Calculated properties

Task: estimate the DFT-PBEsol result for Pb-substituted perovskite BaTiO₃ (2 Pb on Ba sites per 8 formula units) (one SQS supercell, lattice and ions fully relaxed) (remark: not checked against measurements).
Answer: energy with respect to 0.75 BaTiO₃ + 0.25 PbTiO₃ in their perovskite phases 12.7 meV per formula unit